compound	space group	case	functional	remark	result
CoMn3	#123	Co-site Rh (RhCo), 1 in every 8 substituted	DFT (PBEsol)	doubtful	density of states within about 0.4 eV of the Fermi level 1.065 states/eV per atom; spin polarisation near the Fermi level 54.56 %; net spin moment of the cell 45.98 μB; largest spin moment on one atom 2.504 μB
Zr3MoC2N2	Cm	(010) surface, 4.8 Å film	DFT (PBEsol)	-	density of states within about 0.2 eV of the Fermi level 0.444 states/eV per atom
Zn3PtSc3Si2	#157	neutral Sc vacancy (VSc), 27-atom host supercell	N12	-	density of states within about 0.4 eV of the Fermi level 0.454 states/eV per atom
nickel monoboride	#15	B-site Ga (GaB), 1 in every 16 substituted	HSE06 hybrid DFT	-	density of states within about 0.4 eV of the Fermi level 0.314 states/eV per atom
(0 1 0)-oriented NbRhO4 surface	#13	thickness t = 11.4 Å	r²SCAN+D3(BJ)	-	electron affinity 5.72 eV
NiPdRhZr	#47	Rh-site Au (AuRh), 1 in every 8 substituted	DFT (PBEsol)	doubtful	net spin moment of the cell 0.000 μB
SnAl3PdMg3Ge	#174	-	HSE06 hybrid DFT	-	computed band gap 0.00 eV
(1 1 0)-oriented Al2InNi3 surface	#123	thickness t = 6.2 Å	HSE06 hybrid DFT	doubtful	density of states within about 0.2 eV of the Fermi level 0.429 states/eV per atom
(1 0 0)-oriented ZnMg3O4 surface	#44	thickness t = 7.0 Å	HISS	-	electron affinity 1.96 eV
CoNb3Sb	#11	-	r2SCAN meta-GGA	-	volume 17.8 Å³ per atom
Sn2CdO2Br2	#12	freestanding sheet, 1 ML	SevenNet-l3i5 (machine-learned potential)	doubtful: it includes the strain energy of another functional's geometry	formation energy -1.11 eV per atom
IrMg4Ca	#51	-	HSE06 hybrid DFT	-	density of states within about 0.4 eV of the Fermi level 0.416 states/eV per atom